We ran r2SCAN meta-GGA on substitutional F at the O site in amorphous InGaZnO4 (where the removed O had bonds to Ga (1.90 Å), Zn (2.13 Å) and In (2.18 and 2.25 Å)) (remark: a learned potential made the glass; not checked against measurements; one site in one model) and found that its reaction energy for filling the oxygen vacancy with ½F2 (charge state 0 → +1, Fermi level at the CBM, negative if favorable) is -4.93 eV and its reaction energy for filling the oxygen vacancy with ½F2 (charge state +2 → +1, Fermi level at the CBM, negative if favorable) is -4.62 eV.